Calculated properties

- orthorhombic I: derived from diffusion Monte Carlo on cohesion (with LDA's fixed nodes) and from the RPA on formation and cohesion (on r²SCAN's orbitals) shortfall of the RPA's cohesive energy 0.07 eV per atom
- SrSiN<sub>2</sub> (space group P2<sub>1</sub>/c): derived from diffusion Monte Carlo on cohesion (with LDA's fixed nodes) and from the RPA on formation and cohesion (on r²SCAN's orbitals) shortfall of the RPA's cohesive energy 0.20 eV per atom
- BeB<sub>2</sub>C<sub>2</sub> (space group Pm): derived from diffusion Monte Carlo on cohesion (with LDA's fixed nodes) and from the RPA on formation and cohesion (on r²SCAN's orbitals) shortfall of the RPA's cohesive energy 0.37 eV per atom
- BaMg<sub>2</sub>Sb<sub>2</sub> (space group P-3m1): derived from diffusion Monte Carlo on cohesion (with LDA's fixed nodes) and from the RPA on formation and cohesion (on r²SCAN's orbitals) shortfall of the RPA's cohesive energy -0.01 eV per atom
- rock-salt CaSe (space group Fm-3m): derived from diffusion Monte Carlo on cohesion (with LDA's fixed nodes) and from the RPA on formation and cohesion (on r²SCAN's orbitals) shortfall of the RPA's cohesive energy 0.29 eV per atom
- SrC<sub>2</sub>-II: derived from diffusion Monte Carlo on cohesion (with LDA's fixed nodes) and from the RPA on formation and cohesion (on r²SCAN's orbitals) shortfall of the RPA's cohesive energy 0.33 eV per atom
- MgB<sub>3</sub>C<sub>2</sub>N (space group C2/c): derived from diffusion Monte Carlo on cohesion (with LDA's fixed nodes) and from the RPA on formation and cohesion (on r²SCAN's orbitals) shortfall of the RPA's cohesive energy 0.38 eV per atom
- B6As (space group R-3m): derived from diffusion Monte Carlo on cohesion (with LDA's fixed nodes) and from the RPA on formation and cohesion (on r²SCAN's orbitals) shortfall of the RPA's cohesive energy 0.41 eV per atom
- B<sub>3</sub>AsP<sub>2</sub> (space group Imm2): derived from diffusion Monte Carlo on cohesion (with LDA's fixed nodes) and from the RPA on formation and cohesion (on r²SCAN's orbitals) shortfall of the RPA's cohesive energy 0.24 eV per atom
- Ca<sub>2</sub>SBr<sub>2</sub> (space group R-3m): derived from diffusion Monte Carlo on cohesion (with LDA's fixed nodes) and from the RPA on formation and cohesion (on r²SCAN's orbitals) shortfall of the RPA's cohesive energy 0.31 eV per atom
- TeO<sub>2</sub> (space group Pbcn): derived from diffusion Monte Carlo on cohesion (with LDA's fixed nodes) and from the RPA on formation and cohesion (on r²SCAN's orbitals) shortfall of the RPA's cohesive energy 0.01 eV per atom
- MgB<sub>3</sub>N<sub>3</sub>Se (space group P-3): derived from diffusion Monte Carlo on cohesion (with LDA's fixed nodes) and from the RPA on formation and cohesion (on r²SCAN's orbitals) shortfall of the RPA's cohesive energy 0.30 eV per atom